Computed values

RbScGeBr6 [P312]
functional: PBEsol
remark: doubtful
electron effective mass: 7.29 m_e

InO3Sb, atomically thin sheet
functional: HSE06
theoretical widest gap near the Fermi level: 4.392 eV
theoretical gap between filled and empty levels: 4.392 eV

La6S2SbTe3 [No. 12], (010) surface plane, 19.6 Å thick film
functional: r2SCAN+SOC
remark: doubtful: it includes the strain energy of another functional's geometry
surface energy: 0.89 J/m2

Al7Nb2Ta4 [No. 160]
functional: PBEsol
formation energy: -0.26 eV/atom

HfTa2Rh3Zn6 [Cmm2]
functional: r2SCAN+SOC
formation energy: -0.33 eV/atom

Al5As4Ga3P4 [No. 160]
functional: B3LYP
theoretical widest gap near the Fermi level: 2.336 eV
theoretical gap between filled and empty levels: 2.336 eV

lithium niobate-type GeO3Zn
functional: SOGGA
theoretical widest gap near the Fermi level: 1.779 eV
theoretical gap between filled and empty levels: 1.779 eV

Cl6Cs2IrNa [No. 164], Se substituting for Cl, 1/18 substitution
functional: r2SCAN
net spin moment of the cell: 1 μB
largest spin moment on one atom: 0.398 μB

cubic CdO2, N substituting for O, 1/16 substitution
functional: PBEsol
substitution energy: 2.39 eV

C2Nb2Ti [No. 15], Zr substituting for Ti, 1/6 substitution
functional: HSE06
density of states within about 0.4 eV of the Fermi level: 0.378 states/eV per atom

SScZr [No. 129], Mo substituting for Sc, 1/8 substitution
functional: HSE06
density of states within about 0.4 eV of the Fermi level: 0.514 states/eV per atom

AgAu5Sb [No. 123], neutral Au-on-Ag antisite, calculated in a cell of 28 atoms
functional: MS-B86bl
density of states within about 0.4 eV of the Fermi level: 0.366 states/eV per atom

Co2NiSe4 [No. 12]
functional: r2SCAN
density of states within about 0.2 eV of the Fermi level: 0.534 states/eV per atom

Cd5ZnS5Se [Cm], As substituting for S (site 1 of 5), 6.67% As
functional: PBEsol
remark: doubtful: the moment doesn't fit the electron count, so bands are partly filled on this k-mesh
net spin moment of the cell: 0.512 μB
largest spin moment on one atom: 0.123 μB

HfMn2Ta [No. 123], (110) surface plane, 8.7 Å thick film
functional: BEEF-vdW
remark: doubtful: it includes the strain energy of another functional's geometry
surface energy: 2.57 J/m2

AgNbRb2S4 [No. 70], (010) surface plane, 10.1 Å thick film
functional: HSE06
theoretical band gap: 2.35 eV